We ran DFT (r2SCAN) on orthorhombic calcium tin oxide (CaSnO3) (#62) (remark: without LO-TO splitting) and found that its highest phonon wavenumber at q = 0 (without LO–TO splitting) is 725 1/cm.
When rhombohedral strontium tin sulfide (Sr3SnS4) (#160) is calculated with G0W0 from r2SCAN (with r2SCAN's spin-orbit coupling added), the theoretical lowest direct G₀W₀ quasiparticle gap including SOC is 1.92 eV and the theoretical minimum direct gap minus fundamental gap from G0W0 with spin-orbit coupling is 0.00 eV.
When orthorhombic Cs3AsO4 (#62) is calculated with r2SCAN+rVV10, the static relative permittivity is 7.7.
When hexagonal yttrium germanide (Y5Ge3) (#193) is calculated with DFT (PBEsol), the volume is 24.3 A^3/atom.